PBEsol predicts that Si: silicon with 2 C and 1 Ni added, and 1 Si removed, structure e4a8fa has a ΔE vs. initial structure of -1.45 eV.